CaFe2C2 [I4/mmm], at 6 GPa; PBEsol+DMFT; theoretical band-gap energy: 0.0 eV
NaAgTa2N4 [C2], I-4 order; GW (G0W0 from r2SCAN); theoretical band-gap energy: 2.7 eV